{"compound": "Sc3InN4", "space_group": "Cmmm", "system": "neutral N vacancy (next to 1 In and 5 Sc), 32-atom simulation cell, with respect to the elemental phases", "method": "MACE-MPA-0 (machine-learned potential)", "ΔE_f [eV]": 3.3}
{"compound": "Au2SO4 (aurous sulfate)", "space_group": "Fddd", "system": "sheet, N = 2 layers", "method": "r2SCAN+rVV10", "theoretical band gap [eV]": 1.7}
{"compound": "Ta3In5", "space_group": "Im-3m", "method": "DFT-PBE", "density of states within about 0.4 eV of the Fermi energy [states/eV per atom]": 0.827}
{"compound": "cubic KSF (110)", "space_group": "Fm-3m", "system": "8.6 Å thick", "method": "r2SCAN+D4", "ionization potential [eV]": 8.7}
{"compound": "Pt3Hg (111)", "space_group": "Pm-3m", "system": "9.3 Å thick", "method": "DFT-r2SCAN", "surface energy σ [J/m^2]": 1.1}
{"compound": "HfZrO4 (hafnium zirconate)", "space_group": "Pmmn", "system": "(100) surface, 5.3 Å thick", "method": "DFT (LDA)", "surface energy σ [J/m^2]": 2.1}
{"compound": "PtPdSi2 (010)", "space_group": "Pmc2_1", "system": "18.2 Å thick", "method": "DFT-PBE", "average nearest-neighbor distance [angstrom]": 2.426, "vertical distance between the film's topmost and bottommost nuclei [angstrom]": 17.01, "shortest interatomic distance d_min [angstrom]": 2.384}
{"compound": "Ti2WGe6", "space_group": "C222", "method": "PBEsol+SOC", "density of states within about 0.4 eV of the Fermi energy [states/eV per atom]": 0.350}
{"compound": "NaGdSSe (11-20)", "space_group": "R3m", "system": "8.1 Å thick", "method": "SevenNet-0 (machine-learned potential)", "surface energy σ [J/m^2]": 0.7}
{"compound": "CdAg5In2", "space_group": "I4/mmm", "method": "SevenNet-0 (machine-learned potential)", "atomic volume [Å^3/atom]": 19}
{"compound": "CrB-type calcium monosilicide (001)", "system": "7.7 Å thick", "method": "DFT-r2SCAN", "remark": "doubtful: it includes the strain energy of another functional's geometry", "surface energy σ [J/m^2]": 0.8}
{"compound": "PbSi5C6", "space_group": "P3m1", "system": "neutral Cu interstitial, periodic cell with 36 atoms", "method": "GFN1-xTB (tight binding)", "theoretical largest energy gap near the Fermi level [eV]": 0.719, "theoretical energy gap between occupied and unoccupied states [eV]": 0.000}
{"compound": "HfSiTe4", "space_group": "Cmc2_1", "method": "DFT-PBE", "unit-cell edge length a [angstrom]": 3.989, "unit cell dimension b [angstrom]": 16.88, "lattice parameter c [angstrom]": 10.93, "calculated density [g/cm^3]": 6.469, "average nearest-neighbor distance [angstrom]": 2.705, "shortest interatomic distance d_min [angstrom]": 2.636}
{"compound": "MgPt2Al (001)", "space_group": "P2_1", "system": "5.0 Å thick", "method": "PET-OMat-S (machine-learned potential)", "surface energy σ [J/m^2]": 1.2}
{"compound": "NiPt3GeSi3", "space_group": "Pm", "method": "WC", "density of states within about 0.4 eV of the Fermi energy [states/eV per atom]": 0.300}
{"compound": "MoSeTe", "system": "neutral Te vacancy in a sheet, periodic cell with 36 atoms", "method": "HSE06@PBE", "remark": "doubtful", "CBM depth below vacuum [eV]": 4.1}
{"compound": "Si3CGe2", "space_group": "I-4m2", "method": "DFT-PBE", "theoretical band gap [eV]": 0.0}
{"compound": "theta-aluminum(III) oxide (100)", "system": "11.6 Å thick", "method": "PBE0@PBE", "ionization potential [eV]": 8.7}
{"compound": "Li2CaSiO4 (lithium calcium orthosilicate)", "space_group": "I-42m", "system": "(100) surface, 7.5 Å thick", "method": "DFT-r2SCAN", "CBM depth below vacuum [eV]": 3.0}
{"compound": "Hf4TiCN4", "space_group": "Cm", "system": "neutral N vacancy (site 1 of 4), periodic cell with 30 atoms", "method": "DFT-PBE", "density of states within about 0.4 eV of the Fermi energy [states/eV per atom]": 0.302}
{"compound": "InGa (110)", "space_group": "Pm-3m", "system": "7.5 Å thick", "method": "DFT-r2SCAN", "work function Φ [eV]": 4.1}
{"compound": "corundum-type diindium trioxide", "space_group": "R-3c", "method": "DFT-PBE", "theoretical largest energy gap near the Fermi level [eV]": 1.025, "theoretical energy gap between occupied and unoccupied states [eV]": 1.025, "measured": "optical gap = 3.7 eV (corundum (α))"}
{"compound": "AuCu", "system": "(110) film, approximately 10 Å thick", "method": "DFT-PBEsol", "unit-cell edge length a [angstrom]": 3.523, "unit cell dimension b [angstrom]": 4.017, "average nearest-neighbor distance [angstrom]": 2.637}
{"compound": "Mg4ZnO5", "space_group": "C2/m", "system": "substitutional Li impurity at the Mg site (site 1 of 2), doped with 25% lithium", "method": "DFT-r2SCAN", "net spin magnetic moment per cell [Bohr magnetons]": 1, "max. atomic spin moment m_s [Bohr magnetons]": 0.296}